Simulation summary

1. amorphous InGaZnO$_{4}$ generated with a cooling rate of 270 K/ps, Zn atom (bonded to 4 O; 3.84 Å from the defect) at an O vacancy holding two H (charge 0; as two H on metals; the missing O was bonded to 2 In and 2 Ga; nearest metals Ga at 1.8 Å, In at 2.1 Å, Ga at 2.4 Å, In at 2.5 Å and In at 3.6 Å): r²SCAN (remark: not checked against measurements; a learned potential made the glass; with the core hole its sign may differ) initial-state Zn 1s binding-energy shift (relative to its element's mean in the defect-free film) 0.11 eV, initial-state Zn 1s binding-energy shift (relative to the same atom without the defect) -0.05 eV
2. amorphous In-Ga-Zn oxide (In:Ga:Zn = 2:1:2), Zn atom (bonded to 4 O; to 5 O without the defect; 2.30 Å from the defect) at an O vacancy holding two H (charge +2; as one H on metal and a hydroxyl; the missing O was bonded to 3 In and 1 Ga; nearest metals Ga at 1.8 Å, In at 2.3 Å, In at 2.5 Å, In at 2.5 Å and Ga at 3.6 Å): r²SCAN (remark: not checked against measurements; a learned potential made the glass; without the cell's charged background, about 0.2 eV higher per unit of positive charge; with the core hole its sign may differ) initial-state Zn 1s binding-energy shift (relative to its element's mean in the defect-free film) 0.39 eV, initial-state Zn 1s binding-energy shift (relative to the same atom without the defect) 0.43 eV
3. amorphous 1:3:2 indium-gallium-zinc oxide, Zn atom (bonded to 5 O; 3.60 Å from the defect) at an O vacancy holding one H (charge -1; as H on metal; the missing O was bonded to 2 Ga and 1 Zn; nearest metals Zn at 1.2 Å, Ga at 1.8 Å, Ga at 2.2 Å, Zn at 3.1 Å and Zn at 3.6 Å): r²SCAN (remark: not checked against measurements; a learned potential made the glass; metals trap two of the electrons, and in HSE06 such forms are almost never as stable as charge +1; includes a lasting rearrangement of the glass; without the cell's charged background, about 0.2 eV higher per unit of positive charge; with the core hole its sign may differ) initial-state Zn 1s binding-energy shift (relative to its element's mean in the defect-free film) 0.35 eV, initial-state Zn 1s binding-energy shift (relative to the same atom without the defect) -0.02 eV
4. amorphous 1:1:4 indium-gallium-zinc oxide, Zn atom (bonded to 4 O; 2.51 Å from the defect) at an O vacancy holding one H (charge -1; as H on metal; the missing O was bonded to 4 Zn; nearest metals Zn at 1.5 Å, Zn at 1.7 Å, In at 2.1 Å, Zn at 2.7 Å and Zn at 3.3 Å): r²SCAN (remark: not checked against measurements; a learned potential made the glass; it may ionize in a larger cell; metals trap two of the electrons, and in HSE06 such forms are almost never as stable as charge +1; without the cell's charged background, about 0.2 eV higher per unit of positive charge; with the core hole its sign may differ) initial-state Zn 1s binding-energy shift (relative to its element's mean in the defect-free film) 0.17 eV, initial-state Zn 1s binding-energy shift (relative to the same atom without the defect) 0.07 eV
5. amorphous 1:3:6 indium-gallium-zinc oxide, Zn atom (bonded to 4 O; to 3 O without the defect; 3.00 Å from the defect) at an O vacancy (charge +2; the missing O was bonded to 1 Ga and 2 Zn; nearest metals Ga at 1.8 Å, Zn at 2.6 Å, Zn at 3.0 Å, Zn at 3.3 Å and Zn at 3.5 Å): r²SCAN (remark: not checked against measurements; a learned potential made the glass; includes a lasting rearrangement of the glass; without the cell's charged background, about 0.2 eV higher per unit of positive charge; with the core hole its sign may differ) initial-state Zn 1s binding-energy shift (relative to its element's mean in the defect-free film) 0.46 eV, initial-state Zn 1s binding-energy shift (relative to the same atom without the defect) -0.25 eV
6. amorphous InZnO_x (In/Zn = 1/3), Zn atom (bonded to 4 O; 1.68 Å from the defect) at an O vacancy (charge +2; the missing O was bonded to 3 In and 1 Zn; nearest metals Zn at 1.7 Å, In at 2.6 Å, In at 2.7 Å, In at 2.8 Å and Zn at 3.2 Å): r²SCAN (remark: not checked against measurements; a learned potential made the glass; includes a lasting rearrangement of the glass; without the cell's charged background, about 0.2 eV higher per unit of positive charge; with the core hole its sign may differ) initial-state Zn 1s binding-energy shift (relative to its element's mean in the defect-free film) 0.00 eV, initial-state Zn 1s binding-energy shift (relative to the same atom without the defect) 0.22 eV
7. amorphous GaZnO_x (Ga/Zn = 1/2), Zn atom (bonded to 4 O; 3.70 Å from the defect) at an O vacancy (charge 0; the missing O was bonded to 2 Ga and 2 Zn; nearest metals Ga at 1.6 Å, Ga at 1.7 Å, Zn at 2.6 Å, Zn at 2.8 Å and Zn at 3.3 Å): r²SCAN (remark: not checked against measurements; a learned potential made the glass; includes a lasting rearrangement of the glass; with the core hole its sign may differ) initial-state Zn 1s binding-energy shift (relative to its element's mean in the defect-free film) -0.38 eV, initial-state Zn 1s binding-energy shift (relative to the same atom without the defect) -0.46 eV
8. amorphous 1:1:2 indium-gallium-zinc oxide, Zn atom (bonded to 4 O; 3.60 Å from the defect) at an O vacancy holding two H (charge +2; as one H on metal and a hydroxyl; the missing O was bonded to 2 In and 2 Zn; nearest metals In at 2.0 Å, Zn at 2.5 Å, In at 2.8 Å, Zn at 3.1 Å and Zn at 3.5 Å): r²SCAN (remark: not checked against measurements; a learned potential made the glass; without the cell's charged background, about 0.2 eV higher per unit of positive charge; with the core hole its sign may differ) initial-state Zn 1s binding-energy shift (relative to its element's mean in the defect-free film) 0.52 eV, initial-state Zn 1s binding-energy shift (relative to the same atom without the defect) 0.41 eV